Computed values

rhombohedral InBi3Ag4S8 (space group R-3m, #166), holes in the valence band by HSE06+SOC → maximum power factor per unit relaxation time (PF/τ) for Seebeck magnitudes ≥ 100 μV/K at room temperature 14 ×10¹⁰ W/(m K² s)
CaSnTeO6 (space group P312), holes by r²SCAN+SOC (remark: The holes are so heavy that they may hop rather than move in bands, which the calculation assumes) → maximum S²σ/τ at room temperature 14 ×10¹⁰ W/(m K² s), maximum S²σ/τ at 600 K 18 ×10¹⁰ W/(m K² s), maximum S²σ/τ at 900 K 19 ×10¹⁰ W/(m K² s)
orthorhombic MoWSe4 (space group Cmm2, #35), negative charge carriers (e⁻) by r²SCAN+SOC (remark: The undoped crystal's own electrons and holes change the coefficient by 10 μV/K or more up to 10¹⁸ per cm³ at 900 K, and the second set's often at heavier doping and lower temperature too. Those values hang on the gap, and on giving electrons and holes the same relaxation time. r2SCAN usually makes a gap too narrow. HSE06 gives these bands a gap of 1.43 eV) → maximum S²σ/τ at room temperature 19 ×10¹⁰ W/(m K² s), maximum S²σ/τ at 600 K 55 ×10¹⁰ W/(m K² s), maximum S²σ/τ at 900 K 85 ×10¹⁰ W/(m K² s)
antifluorite magnesium germanide, negative charge carriers (e⁻) by r²SCAN+SOC (remark: The undoped crystal's own electrons and holes change the coefficient by 10 μV/K or more up to 10¹⁹ per cm³ at 600 K and up to 10¹⁹ at 900 K, and the second set's often at heavier doping and lower temperature too. Those values hang on the gap, and on giving electrons and holes the same relaxation time. r2SCAN usually makes a gap too narrow. HSE06 gives these bands a gap of 0.44 eV) → maximum S²σ/τ at room temperature 7.3 ×10¹⁰ W/(m K² s), maximum S²σ/τ at 600 K 29 ×10¹⁰ W/(m K² s), maximum S²σ/τ at 900 K 65 ×10¹⁰ W/(m K² s)
Zn2HfO4 (space group C2/m), electrons by r²SCAN+SOC → maximum S²σ/τ at room temperature 2.5 ×10¹⁰ W/(m K² s), maximum S²σ/τ at 600 K 6.9 ×10¹⁰ W/(m K² s), maximum S²σ/τ at 900 K 12 ×10¹⁰ W/(m K² s)
matlockite (lead chlorofluoride) (space group P4/nmm, #129), holes in the valence band by HSE06+SOC → maximum S²σ/τ at room temperature 31 ×10¹⁰ W/(m K² s), maximum S²σ/τ at 600 K 56 ×10¹⁰ W/(m K² s), maximum S²σ/τ at 900 K 73 ×10¹⁰ W/(m K² s)
rhombohedral Al2Zn3Te6 (space group R3, #146), holes in the valence band by r²SCAN+SOC → maximum S²σ/τ at room temperature 6.8 ×10¹⁰ W/(m K² s), maximum S²σ/τ at 600 K 17 ×10¹⁰ W/(m K² s), maximum S²σ/τ at 900 K 28 ×10¹⁰ W/(m K² s)
half-Heusler BiPdLa, holes in the valence band by r²SCAN+SOC (remark: The undoped crystal's own electrons and holes change the coefficient by 10 μV/K or more up to 10¹⁸ per cm³ at 300 K, up to 10¹⁹ at 600 K and up to 10²⁰ at 900 K, and the second set's often at heavier doping and lower temperature too. Those values, of which some even have their sign reversed, hang on the gap, and on giving electrons and holes the same relaxation time. HSE06 gives these bands a gap of 0.24 eV) → maximum S²σ/τ at room temperature 3.7 ×10¹⁰ W/(m K² s), maximum S²σ/τ at 600 K 9.2 ×10¹⁰ W/(m K² s), maximum S²σ/τ at 900 K 16 ×10¹⁰ W/(m K² s)